Relaxed structures from a DFT study of W substituting for Cu at the coincidence interface of Al-terminated θ-CuAl2(001) with Ta-terminated WC-type TaN(0001)

They can include metastable forms and reference structures, such as a clean host or a free molecule. Learned potentials proposed many of the starting structures, and made any amorphous part.

A slab (Al62Cu31N45Ta60), relaxed in r2SCAN with the first 48 atoms held:
198
Lattice="6.0007 6.0007 0 -12.0015 6.0007 0 0 0 35.52" pbc="T T F"
N 1.68 2.054 13.746
N -9.531 5.256 13.701
N -1.928 5.659 13.749
N 5.671 6.046 13.747
N -4.745 6.469 13.737
N -7.523 7.259 13.728
N -5.535 9.249 13.729
N -1.137 2.862 13.8
N -3.934 3.651 13.75
N 3.668 4.057 13.757
N -6.737 4.447 13.77
N 0.883 4.844 13.791
N 2.879 6.842 13.792
N 0.071 7.654 13.776
N -2.721 8.462 13.771
Ta -2.366 4.076 15.233
Ta -5.137 4.861 15.187
Ta -7.973 5.676 15.172
Ta -0.339 6.023 15.22
Ta -10.721 6.429 15.155
Ta -3.154 6.846 15.186
Ta 1.687 8.048 15.224
Ta -8.712 8.436 15.191
Ta -3.969 9.682 15.174
Ta -6.727 10.421 15.196
Ta -1.525 1.22 15.271
Ta 0.488 3.234 15.269
Ta 2.478 5.23 15.32
Ta -5.948 7.657 15.251
Ta -1.124 8.832 15.311
Cu -6.841 4.748 17.242
Cu -3.059 8.53 17.239
Cu -9.945 7.494 17.337
Cu -5.804 11.642 17.342
Cu -2.603 2.602 17.419
Cu -0.912 4.29 17.423
Al -4.739 3.614 17.632
Al -9.335 5.018 17.601
Al -1.927 6.425 17.613
Al -4.758 6.456 17.589
Al 0.818 6.852 17.598
Al -8.035 9.699 17.561
Al -7.471 7.071 17.698
Al -5.394 9.16 17.7
Al -0.283 1.967 17.804
Al 1.44 4.119 17.8
Al 3.557 6.237 17.795
Al -1.16 8.836 18.72
Ta -1.534 1.257 6.514
Ta 0.467 3.257 6.513
Ta -2.331 4.054 6.514
Ta -5.13 4.853 6.507
Ta 2.467 5.257 6.514
Ta -7.932 5.655 6.5
Ta -0.33 6.055 6.515
Ta -10.735 6.457 6.503
Ta -3.13 6.854 6.507
Ta -5.932 7.655 6.5
Ta 1.67 8.055 6.515
Ta -8.734 8.458 6.504
Ta -1.129 8.854 6.508
Ta -3.931 9.655 6.5
Ta -6.734 10.458 6.504
N 1.666 2.059 7.98
N -1.133 2.856 7.989
N -3.932 3.654 7.987
N 3.666 4.059 7.981
N -6.732 4.454 7.979
N 0.868 4.856 7.99
N -9.534 5.257 7.973
N -1.931 5.655 7.987
N 5.665 6.059 7.98
N -4.731 6.455 7.978
N 2.868 6.856 7.99
N -7.534 7.257 7.973
N 0.069 7.655 7.988
N -2.731 8.455 7.979
N -5.534 9.258 7.973
Ta -1.528 1.251 9.416
Ta 0.472 3.252 9.416
Ta -2.326 4.05 9.414
Ta -5.126 4.849 9.405
Ta 2.473 5.251 9.417
Ta -7.927 5.65 9.396
Ta -0.326 6.05 9.416
Ta -10.729 6.452 9.399
Ta -3.125 6.85 9.405
Ta -5.927 7.651 9.397
Ta 1.674 8.05 9.416
Ta -8.729 8.452 9.401
Ta -1.125 8.849 9.409
Ta -3.926 9.65 9.396
Ta -6.729 10.452 9.401
N -9.531 5.253 10.846
N 1.668 2.058 10.859
N -1.13 2.853 10.879
N -3.93 3.651 10.87
N 3.667 4.057 10.863
N -6.73 4.449 10.861
N 0.871 4.853 10.88
N -1.928 5.653 10.87
N 5.666 6.056 10.86
N -4.731 6.454 10.858
N 2.871 6.853 10.88
N -7.53 7.255 10.851
N 0.071 7.653 10.875
N -2.726 8.454 10.861
N -5.531 9.254 10.851
Ta -1.528 1.252 12.337
Ta 0.471 3.251 12.337
Ta -2.327 4.05 12.325
Ta -5.129 4.849 12.311
Ta 2.473 5.251 12.34
Ta -7.926 5.649 12.295
Ta -0.324 6.051 12.329
Ta -10.73 6.453 12.293
Ta -3.126 6.853 12.31
Ta -5.928 7.652 12.303
Ta 1.673 8.048 12.33
Ta -8.728 8.454 12.305
Ta -1.126 8.851 12.333
Ta -3.925 9.65 12.295
Ta -6.73 10.452 12.305
Cu -9.127 8.395 19.319
Cu -6.73 10.84 19.304
Cu -3.756 1.953 19.35
Cu -6.331 5.251 19.445
Cu -0.336 5.418 19.387
Cu -3.528 8.023 19.468
Al -2.308 3.95 19.925
Al -10.615 6.308 19.89
Al -1.487 1.138 20.372
Al 0.533 3.176 20.409
Al -8.669 4.346 20.608
Al -5.446 9.159 20.635
Al -5.535 3.078 20.703
Al 3.411 4.278 20.719
Al -4.276 5.998 20.653
Al 1.544 6.091 20.735
Al -7.361 7.215 20.671
Al -1.482 7.164 20.764
Cu -9.503 8.089 21.636
Cu -6.397 11.231 21.629
Cu -3.418 2.158 21.732
Cu -0.56 5.109 21.804
Cu -6.483 5.168 21.827
Cu -3.494 8.14 21.869
Al -4.368 4.2 22.709
Al 0.428 1.293 22.768
Al 1.528 4.192 22.929
Al 3.488 6.131 22.928
Al -7.405 9.142 22.856
Al -1.485 9.137 22.931
Al -8.534 6.068 22.953
Al 0.478 7.112 22.97
Al -5.511 7.205 23.038
Al -4.449 10.173 23.048
Al -1.449 3.157 23.059
Al -2.543 6.115 23.094
Cu -9.47 8.195 24.048
Cu -6.469 11.253 24.024
Cu -3.493 2.191 24.18
Cu -6.32 5.132 24.32
Cu -3.525 8.206 24.345
Cu -0.46 5.179 24.377
Cu -5.891 9 24.922
Al -10.424 6.2 25.038
Al 0.082 8.71 25.025
Al -3.921 4.641 25.117
Al -7.551 7.146 25.208
Al -1.46 1.078 25.345
Al 0.605 3.068 25.254
Al 3.658 4.102 25.292
Al -8.375 4.232 25.389
Al 1.711 6.085 25.432
Al -2.042 6.759 25.681
Cu -1.806 3.509 25.768
Al -5.003 6.895 26.153
Cu -6.059 11.057 26.506
Cu -3.97 2.442 26.569
Cu -9.309 7.873 26.764
Cu -4.202 9.185 26.777
Cu -5.886 4.487 26.901
Al -0.355 5.096 27.091
Al -6.874 8.932 27.389
Al 0.273 1.529 27.506
Al -0.396 7.867 27.514
Al 1.988 4.019 27.554
Al -3.071 4.794 27.596
Al -9.889 5.548 27.582
Al 4.058 5.669 27.765
Al -7.358 6.427 27.955
Al -2.061 9.808 28.129
Al -3.199 7.404 28.221
Al -2.082 2.365 28.279
Al 1.698 6.59 28.358
Al -4.556 3.13 29.154
Al -5.103 5.735 29.164

A slab (Al62Cu30N45Ta60W), relaxed in r2SCAN with the first 48 atoms held:
198
Lattice="6.0007 6.0007 0 -12.0015 6.0007 0 0 0 35.52" pbc="T T F"
N 1.68 2.054 13.746
N -9.531 5.256 13.701
N -1.928 5.659 13.749
N 5.671 6.046 13.747
N -4.745 6.469 13.737
N -7.523 7.259 13.728
N -5.535 9.249 13.729
N -1.137 2.862 13.8
N -3.934 3.651 13.75
N 3.668 4.057 13.757
N -6.737 4.447 13.77
N 0.883 4.844 13.791
N 2.879 6.842 13.792
N 0.071 7.654 13.776
N -2.721 8.462 13.771
Ta -2.366 4.076 15.233
Ta -5.137 4.861 15.187
Ta -7.973 5.676 15.172
Ta -0.339 6.023 15.22
Ta -10.721 6.429 15.155
Ta -3.154 6.846 15.186
Ta 1.687 8.048 15.224
Ta -8.712 8.436 15.191
Ta -3.969 9.682 15.174
Ta -6.727 10.421 15.196
Ta -1.525 1.22 15.271
Ta 0.488 3.234 15.269
Ta 2.478 5.23 15.32
Ta -5.948 7.657 15.251
Ta -1.124 8.832 15.311
Cu -6.841 4.748 17.242
Cu -3.059 8.53 17.239
Cu -9.945 7.494 17.337
Cu -5.804 11.642 17.342
Cu -2.603 2.602 17.419
Cu -0.912 4.29 17.423
Al -4.739 3.614 17.632
Al -9.335 5.018 17.601
Al -1.927 6.425 17.613
Al -4.758 6.456 17.589
Al 0.818 6.852 17.598
Al -8.035 9.699 17.561
Al -7.471 7.071 17.698
Al -5.394 9.16 17.7
Al -0.283 1.967 17.804
Al 1.44 4.119 17.8
Al 3.557 6.237 17.795
Al -1.16 8.836 18.72
Ta -1.534 1.256 6.514
Ta 0.467 3.257 6.513
Ta -2.331 4.054 6.514
Ta -5.13 4.853 6.507
Ta 2.467 5.257 6.514
Ta -7.932 5.655 6.5
Ta -0.33 6.055 6.515
Ta -10.735 6.457 6.503
Ta -3.13 6.854 6.507
Ta -5.932 7.655 6.5
Ta 1.669 8.055 6.515
Ta -8.734 8.458 6.504
Ta -1.129 8.854 6.508
Ta -3.931 9.655 6.5
Ta -6.734 10.458 6.504
N 1.665 2.059 7.98
N -1.133 2.856 7.989
N -3.932 3.654 7.987
N 3.665 4.058 7.981
N -6.732 4.454 7.979
N 0.868 4.856 7.99
N -9.534 5.257 7.973
N -1.931 5.655 7.987
N 5.665 6.058 7.98
N -4.732 6.455 7.978
N 2.867 6.856 7.99
N -7.534 7.257 7.973
N 0.069 7.655 7.988
N -2.731 8.455 7.979
N -5.534 9.257 7.973
Ta -1.528 1.251 9.416
Ta 0.472 3.252 9.416
Ta -2.326 4.049 9.414
Ta -5.126 4.849 9.405
Ta 2.473 5.251 9.417
Ta -7.927 5.65 9.396
Ta -0.326 6.05 9.416
Ta -10.729 6.452 9.399
Ta -3.125 6.85 9.405
Ta -5.927 7.65 9.397
Ta 1.674 8.05 9.416
Ta -8.729 8.452 9.401
Ta -1.125 8.849 9.409
Ta -3.926 9.65 9.396
Ta -6.729 10.452 9.401
N -9.531 5.253 10.846
N 1.668 2.058 10.859
N -1.13 2.853 10.879
N -3.93 3.651 10.87
N 3.667 4.057 10.863
N -6.73 4.449 10.861
N 0.871 4.853 10.88
N -1.928 5.653 10.87
N 5.666 6.056 10.859
N -4.731 6.454 10.858
N 2.87 6.853 10.88
N -7.53 7.255 10.851
N 0.07 7.653 10.875
N -2.726 8.453 10.861
N -5.531 9.254 10.851
Ta -1.529 1.252 12.337
Ta 0.471 3.251 12.336
Ta -2.327 4.05 12.325
Ta -5.129 4.849 12.31
Ta 2.473 5.251 12.34
Ta -7.926 5.649 12.295
Ta -0.324 6.051 12.329
Ta -10.73 6.453 12.293
Ta -3.126 6.852 12.31
Ta -5.928 7.651 12.303
Ta 1.673 8.048 12.33
Ta -8.728 8.453 12.305
Ta -1.126 8.85 12.333
Ta -3.925 9.65 12.295
Ta -6.73 10.452 12.305
Cu -3.776 1.964 19.346
Cu -9.147 8.4 19.333
Cu -6.725 10.856 19.303
Cu -6.338 5.262 19.446
Cu -0.305 5.451 19.372
Cu -3.573 8.015 19.452
Al -2.297 3.971 19.805
Al -10.625 6.316 19.898
Al -1.487 1.178 20.361
Al 0.527 3.2 20.404
Al -8.693 4.348 20.642
Al -5.479 9.164 20.642
Al -5.529 3.138 20.713
Al 3.416 4.305 20.695
Al -4.254 5.949 20.66
Al -7.376 7.203 20.663
Al 1.544 6.142 20.769
Al -1.477 7.203 20.762
Cu -6.405 11.256 21.636
Cu -3.428 2.249 21.701
Cu -9.484 8.107 21.659
Cu -6.506 5.166 21.829
Cu -0.53 5.164 21.772
Cu -3.517 8.163 21.828
Al 0.458 1.283 22.774
Al 1.555 4.229 22.87
Al -4.442 4.251 22.867
Al 3.505 6.199 22.878
Al -7.394 9.195 22.859
Al -1.412 3.191 22.96
Al -8.537 6.065 22.986
Al -2.554 6.102 23.013
Al -5.566 7.21 23.019
Al 0.439 7.246 23.02
Al -1.514 9.113 23.003
Al -4.47 10.205 23.057
Cu -9.431 8.194 24.041
Cu -3.502 2.302 24.09
Cu -6.487 11.293 24.081
Cu -6.428 5.061 24.258
Cu -0.43 5.242 24.28
Cu -3.574 8.15 24.256
Cu -5.866 9.036 24.92
Al -10.441 6.245 25.141
Al -1.469 1.243 25.196
Al 0.646 3.16 25.171
Al 3.538 4.216 25.232
Al 1.666 6.181 25.314
Al -7.494 7.092 25.332
Al 0.052 8.713 25.428
Al -2.544 10.138 25.379
Al -4.068 4.664 25.465
Al -2.021 6.8 25.52
Cu -1.793 3.657 25.578
Al -4.813 7.21 26.302
Cu -3.632 2.283 26.46
Cu -6.368 11.391 26.587
Cu -6.336 5.114 26.662
W -9.421 8.166 26.768
Al -0.448 5.123 27.034
Cu -4.567 9.648 27.025
Al -7.031 9.142 27.301
Al 0.122 2.146 27.582
Al 2.162 4.461 27.675
Al -10.23 5.934 27.797
Al 3.875 6.579 27.764
Al -3.01 5.698 27.901
Al -1.201 7.688 27.937
Al 1.271 6.877 28.101
Al -2.255 10.107 28.112
Al -2.173 3.257 28.207
Al -4.993 3.57 28.168
Al -7.752 6.7 28.154
Al -3.804 8.057 28.771
Al -5.476 6.001 29.053

A slab (Al62Cu30N45Ta60W), relaxed in r2SCAN with the first 48 atoms held:
198
Lattice="6.0007 6.0007 0 -12.0015 6.0007 0 0 0 35.52" pbc="T T F"
N 1.68 2.054 13.746
N -9.531 5.256 13.701
N -1.928 5.659 13.749
N 5.671 6.046 13.747
N -4.745 6.469 13.737
N -7.523 7.259 13.728
N -5.535 9.249 13.729
N -1.137 2.862 13.8
N -3.934 3.651 13.75
N 3.668 4.057 13.757
N -6.737 4.447 13.77
N 0.883 4.844 13.791
N 2.879 6.842 13.792
N 0.071 7.654 13.776
N -2.721 8.462 13.771
Ta -2.366 4.076 15.233
Ta -5.137 4.861 15.187
Ta -7.973 5.676 15.172
Ta -0.339 6.023 15.22
Ta -10.721 6.429 15.155
Ta -3.154 6.846 15.186
Ta 1.687 8.048 15.224
Ta -8.712 8.436 15.191
Ta -3.969 9.682 15.174
Ta -6.727 10.421 15.196
Ta -1.525 1.22 15.271
Ta 0.488 3.234 15.269
Ta 2.478 5.23 15.32
Ta -5.948 7.657 15.251
Ta -1.124 8.832 15.311
Cu -6.841 4.748 17.242
Cu -3.059 8.53 17.239
Cu -9.945 7.494 17.337
Cu -5.804 11.642 17.342
Cu -2.603 2.602 17.419
Cu -0.912 4.29 17.423
Al -4.739 3.614 17.632
Al -9.335 5.018 17.601
Al -1.927 6.425 17.613
Al -4.758 6.456 17.589
Al 0.818 6.852 17.598
Al -8.035 9.699 17.561
Al -7.471 7.071 17.698
Al -5.394 9.16 17.7
Al -0.283 1.967 17.804
Al 1.44 4.119 17.8
Al 3.557 6.237 17.795
Al -1.16 8.836 18.72
Ta -1.534 1.257 6.513
Ta 0.467 3.257 6.513
Ta -2.331 4.054 6.514
Ta -5.13 4.853 6.507
Ta 2.467 5.257 6.514
Ta -7.932 5.655 6.5
Ta -0.33 6.055 6.515
Ta -10.735 6.458 6.503
Ta -3.13 6.854 6.507
Ta -5.932 7.655 6.5
Ta 1.67 8.055 6.515
Ta -8.734 8.458 6.504
Ta -1.129 8.854 6.508
Ta -3.931 9.655 6.5
Ta -6.734 10.458 6.504
N 1.665 2.059 7.98
N -1.133 2.856 7.989
N -3.932 3.654 7.987
N 3.666 4.059 7.981
N -6.732 4.454 7.979
N 0.868 4.856 7.99
N -9.534 5.257 7.973
N -1.931 5.655 7.987
N 5.665 6.059 7.98
N -4.732 6.455 7.978
N 2.868 6.856 7.99
N -7.534 7.258 7.973
N 0.069 7.655 7.988
N -2.731 8.455 7.979
N -5.534 9.258 7.973
Ta -1.528 1.251 9.416
Ta 0.472 3.252 9.415
Ta -2.326 4.05 9.414
Ta -5.126 4.849 9.405
Ta 2.473 5.251 9.417
Ta -7.927 5.65 9.396
Ta -0.326 6.05 9.416
Ta -10.729 6.452 9.399
Ta -3.125 6.85 9.405
Ta -5.927 7.651 9.397
Ta 1.674 8.05 9.416
Ta -8.729 8.452 9.401
Ta -1.125 8.849 9.409
Ta -3.926 9.65 9.396
Ta -6.729 10.452 9.401
N -9.531 5.253 10.846
N 1.668 2.058 10.859
N -1.13 2.853 10.879
N -3.93 3.651 10.87
N 3.667 4.057 10.863
N -6.73 4.449 10.861
N 0.871 4.853 10.88
N -1.928 5.653 10.87
N 5.666 6.056 10.86
N -4.731 6.454 10.858
N 2.871 6.853 10.88
N -7.53 7.255 10.851
N 0.071 7.653 10.875
N -2.726 8.454 10.861
N -5.531 9.254 10.851
Ta -1.528 1.252 12.337
Ta 0.471 3.251 12.337
Ta -2.327 4.05 12.325
Ta -5.129 4.849 12.31
Ta 2.473 5.251 12.34
Ta -7.926 5.649 12.295
Ta -0.324 6.051 12.329
Ta -10.73 6.453 12.293
Ta -3.126 6.852 12.31
Ta -5.928 7.652 12.303
Ta 1.673 8.048 12.329
Ta -8.728 8.454 12.305
Ta -1.126 8.85 12.333
Ta -3.925 9.65 12.295
Ta -6.73 10.452 12.305
Cu -9.16 8.408 19.308
Cu -6.711 10.866 19.328
Cu -3.765 1.974 19.354
Cu -6.29 5.253 19.431
Cu -0.336 5.461 19.373
Cu -3.566 8.025 19.46
Al -2.283 3.943 19.834
Al -10.61 6.303 19.905
Al -1.499 1.153 20.395
Al 0.522 3.195 20.388
Al 3.347 4.352 20.63
Al -7.425 7.187 20.616
Al -2.663 10.318 20.586
Al -5.521 3.136 20.716
Al -4.216 5.936 20.654
Al -5.476 9.174 20.664
Al 1.514 6.157 20.752
Al -1.473 7.21 20.771
Cu -9.554 8.094 21.623
Cu -3.446 2.219 21.738
Cu -6.443 11.238 21.696
Cu -0.552 5.132 21.767
Cu -6.522 5.177 21.797
Cu -3.522 8.18 21.838
Al -7.535 9.184 22.711
Al 0.431 1.241 22.852
Al 1.539 4.206 22.872
Al -4.418 4.25 22.851
Al -8.639 6.057 22.884
Al 3.493 6.172 22.926
Al -5.614 7.248 22.856
Al -1.475 9.113 22.914
Al -1.451 3.169 22.994
Al -2.574 6.137 23.014
Al 0.445 7.206 23.021
Al -4.546 10.171 23.165
Cu -3.541 2.286 24.142
Cu -9.488 8.152 24.062
Cu -6.365 5.14 24.201
Cu -6.515 11.245 24.224
Cu -0.48 5.225 24.264
Cu -3.606 8.174 24.285
Cu -6.295 8.788 24.705
Al 3.446 4.227 25.15
Al -8.478 4.275 25.129
Al 0.571 3.134 25.17
Al -1.539 1.266 25.326
Al -10.503 6.241 25.263
Al 1.568 6.159 25.373
Al -7.733 6.956 25.39
Al -4.187 4.607 25.507
Al -0.091 8.667 25.462
Cu -1.883 3.71 25.616
Al -2.122 6.666 25.57
Al -5.004 7.115 26.089
W -4.657 9.773 26.379
Cu -3.734 2.299 26.518
Cu -6.477 5.172 26.619
Cu -9.457 8.148 26.748
Cu 5.441 5.528 26.81
Al -0.46 5.027 27.11
Al -7.039 9.09 27.284
Al 2.168 4.42 27.495
Al 0.111 2.123 27.599
Al -2.395 10.119 27.767
Al -3.097 5.651 27.902
Al -10.369 5.922 27.924
Al 3.702 6.672 27.951
Al -1.32 7.665 27.983
Al -5.235 3.578 28.104
Al 1.138 6.858 28.13
Al -7.911 6.758 28.205
Al -2.219 3.275 28.263
Al -4.034 8.158 28.372
Al -5.57 6.041 28.942

A slab (Al62Cu30N45Ta60W), relaxed in r2SCAN with the first 48 atoms held:
198
Lattice="6.0007 6.0007 0 -12.0015 6.0007 0 0 0 35.52" pbc="T T F"
N 1.68 2.054 13.746
N -9.531 5.256 13.701
N -1.928 5.659 13.749
N 5.671 6.046 13.747
N -4.745 6.469 13.737
N -7.523 7.259 13.728
N -5.535 9.249 13.729
N -1.137 2.862 13.8
N -3.934 3.651 13.75
N 3.668 4.057 13.757
N -6.737 4.447 13.77
N 0.883 4.844 13.791
N 2.879 6.842 13.792
N 0.071 7.654 13.776
N -2.721 8.462 13.771
Ta -2.366 4.076 15.233
Ta -5.137 4.861 15.187
Ta -7.973 5.676 15.172
Ta -0.339 6.023 15.22
Ta -10.721 6.429 15.155
Ta -3.154 6.846 15.186
Ta 1.687 8.048 15.224
Ta -8.712 8.436 15.191
Ta -3.969 9.682 15.174
Ta -6.727 10.421 15.196
Ta -1.525 1.22 15.271
Ta 0.488 3.234 15.269
Ta 2.478 5.23 15.32
Ta -5.948 7.657 15.251
Ta -1.124 8.832 15.311
Cu -6.841 4.748 17.242
Cu -3.059 8.53 17.239
Cu -9.945 7.494 17.337
Cu -5.804 11.642 17.342
Cu -2.603 2.602 17.419
Cu -0.912 4.29 17.423
Al -4.739 3.614 17.632
Al -9.335 5.018 17.601
Al -1.927 6.425 17.613
Al -4.758 6.456 17.589
Al 0.818 6.852 17.598
Al -8.035 9.699 17.561
Al -7.471 7.071 17.698
Al -5.394 9.16 17.7
Al -0.283 1.967 17.804
Al 1.44 4.119 17.8
Al 3.557 6.237 17.795
Al -1.16 8.836 18.72
Ta -1.534 1.257 6.513
Ta 0.467 3.257 6.513
Ta -2.331 4.054 6.514
Ta -5.13 4.853 6.507
Ta 2.467 5.257 6.514
Ta -7.932 5.655 6.5
Ta -0.331 6.055 6.515
Ta -10.735 6.458 6.503
Ta -3.13 6.854 6.507
Ta -5.932 7.655 6.5
Ta 1.669 8.055 6.515
Ta -8.734 8.458 6.504
Ta -1.129 8.854 6.508
Ta -3.931 9.655 6.5
Ta -6.734 10.458 6.504
N 1.665 2.059 7.98
N -1.133 2.856 7.989
N -3.932 3.654 7.987
N 3.665 4.059 7.981
N -6.732 4.454 7.979
N 0.868 4.856 7.99
N -9.534 5.257 7.973
N -1.931 5.655 7.987
N 5.665 6.059 7.98
N -4.732 6.455 7.978
N 2.868 6.856 7.99
N -7.534 7.257 7.973
N 0.069 7.655 7.988
N -2.731 8.455 7.979
N -5.534 9.258 7.973
Ta -1.528 1.251 9.416
Ta 0.472 3.252 9.415
Ta -2.326 4.05 9.414
Ta -5.126 4.849 9.405
Ta 2.473 5.251 9.417
Ta -7.927 5.65 9.396
Ta -0.326 6.05 9.416
Ta -10.729 6.452 9.399
Ta -3.126 6.85 9.405
Ta -5.927 7.65 9.397
Ta 1.674 8.05 9.416
Ta -8.729 8.452 9.401
Ta -1.125 8.849 9.409
Ta -3.926 9.65 9.396
Ta -6.729 10.452 9.401
N -9.531 5.253 10.846
N 1.668 2.058 10.859
N -1.13 2.853 10.879
N -3.93 3.651 10.87
N 3.667 4.057 10.863
N -6.73 4.449 10.861
N 0.871 4.853 10.88
N -1.928 5.653 10.87
N 5.666 6.056 10.86
N -4.731 6.454 10.858
N 2.871 6.853 10.88
N -7.53 7.255 10.851
N 0.07 7.653 10.875
N -2.726 8.454 10.861
N -5.532 9.254 10.851
Ta -1.528 1.252 12.337
Ta 0.471 3.251 12.337
Ta -2.327 4.05 12.325
Ta -5.129 4.849 12.311
Ta 2.473 5.251 12.34
Ta -7.926 5.649 12.295
Ta -0.324 6.051 12.329
Ta -10.73 6.453 12.293
Ta -3.126 6.853 12.31
Ta -5.928 7.652 12.303
Ta 1.673 8.048 12.33
Ta -8.728 8.453 12.305
Ta -1.126 8.85 12.333
Ta -3.925 9.65 12.295
Ta -6.73 10.452 12.306
Cu -9.149 8.405 19.317
Cu -6.728 10.839 19.322
Cu -3.781 1.979 19.352
Cu -6.327 5.277 19.445
Cu -0.312 5.454 19.352
Cu -3.555 8.029 19.466
Al -2.29 3.964 19.832
Al -10.647 6.318 19.862
Al -1.508 1.15 20.385
Al 0.522 3.181 20.39
Al -8.675 4.385 20.617
Al -5.536 3.155 20.727
Al 3.394 4.287 20.712
Al -4.244 5.949 20.672
Al 1.527 6.132 20.747
Al -7.405 7.221 20.659
Al -1.448 7.21 20.741
Al -5.458 9.174 20.667
Cu -9.536 8.088 21.634
Cu -3.477 2.207 21.715
Cu -0.545 5.132 21.73
Cu -6.428 11.237 21.675
Cu -6.503 5.211 21.824
Cu -3.474 8.212 21.847
Al 0.451 1.238 22.824
Al -1.473 3.127 22.915
Al -4.431 4.249 22.884
Al 1.515 4.198 22.858
Al -2.549 6.109 22.918
Al 3.459 6.153 22.884
Al -5.542 7.289 22.91
Al -7.436 9.178 22.921
Al -1.47 9.222 22.943
Al -8.566 6.115 23.011
Al 0.369 7.238 23.057
Al -4.493 10.201 23.105
Cu -3.55 2.213 24.101
Cu -9.496 8.18 24.053
Cu -6.525 11.243 24.124
Cu -0.543 5.162 24.202
Cu -6.469 5.194 24.268
Cu -3.372 8.19 24.274
Al 0.501 3.098 25.084
Al -1.605 1.175 25.239
Al 3.47 4.239 25.195
Al 1.481 6.037 25.319
Al -7.543 7.35 25.346
Al -8.71 4.418 25.421
Al -10.591 6.281 25.367
Cu -5.645 9.217 25.37
Al -4.435 4.182 25.543
Al -4.941 6.798 25.513
Cu -1.969 3.574 25.572
Al -2.327 6.143 25.583
Al -0.753 8.572 25.576
Cu -3.867 2.039 26.505
Cu -9.565 8.219 26.579
Cu -6.5 5.232 26.684
Cu 5.435 5.462 26.669
W -3.242 8.197 26.941
Al -0.496 4.824 27.081
Al 0.009 1.987 27.472
Al -4.554 10.4 27.499
Al 1.975 4.289 27.575
Al -7.518 9.395 27.593
Al -8.486 6.442 27.787
Al 3.705 6.55 27.905
Al -3.85 5.79 27.967
Al -5.641 7.745 27.974
Al -2.474 3.347 28.101
Al -5.252 3.431 28.102
Al -1.327 7.145 28.167
Al 1.142 6.664 28.263
Al -1.981 9.902 28.346
Al -6.305 5.554 29.344
